Calculated properties

- Ni6GeTe2 [I4mm]: SevenNet-l3i5 (machine-learned potential) average volume per atom 14.6 A^3/atom
- zirconium sulfide (Zr5S2) [C2/c]: DFT-PBEsol heat of formation -1.03 eV per atom